Ta2W2Se5Te3 in P1, neutral W vacancy (next to 3 Se and 3 Te), 24-atom cell, from the pure elements by optB88-vdW (remark: doubtful: it includes the strain energy of another functional's geometry) -> defect formation energy 1.29 eV
YTaO4 in Pmn21, neutral O vacancy (3-fold site), 24-atom cell, from the pure elements by MACE-MPA-0+D3(BJ) (machine-learned potential) -> defect formation energy 5.62 eV
Mg4RhPd2Ag in R-3m, neutral point defect Ag_Pd, vs. pure elements, 32 atoms/cell by PET-MAD-S 1.6 (machine-learned potential) -> defect formation energy 1.04 eV
Y6In5Ga in C2/m, neutral point defect V_Y (next to 1 Ga, 7 In and 6 Y), vs. pure elements, 36 atoms/cell by GGA-PBEsol -> defect formation energy 1.51 eV
Pb2Sn3HgS6 in P1, neutral point defect V_Sn (site 1 of 3), vs. pure elements, 36 atoms/cell by GGA-PBEsol -> defect formation energy 0.66 eV
NbPt12Al3 in P4/mmm, neutral Pt vacancy (site 1 of 5), 32-atom cell, from the pure elements by PET-MAD-S 1.6 (machine-learned potential) -> defect formation energy 1.98 eV
VWMoMn in F-43m, neutral vanadium-on-Mn antisite defect, vs. pure elements, 32 atoms/cell by PET-OMat-S (machine-learned potential) -> defect formation energy -0.17 eV
TiNb2Ru6Al3 in I4/mmm, neutral point defect Ru_Nb, vs. pure elements, 24 atoms/cell by GGA-PBEsol -> defect formation energy 2.17 eV